Within DFT (PBEsol), α-Ti [P63/mmc] is found to have a K0 of 119 GPa. When it is measured, the bulk modulus is 105 GPa (polycrystal, 298 K).